Computed values

1. Sn₃In₅Au₃Sb [Amm2, #38], -0.75% (001) biaxial strain: MACE-MPA-0 (machine-learned potential) energy relative to the unstrained cell 0.514 meV/atom, mean in-plane stress, positive in tension -0.407 GPa
2. NbZrHf₂O₈ [Pmm2, #25], uniaxial [100] strain of +0.75%: SevenNet-l3i5 (machine-learned potential) energy relative to the unstrained cell 0.374 meV/atom, uniaxial stress, positive in tension 1.407 GPa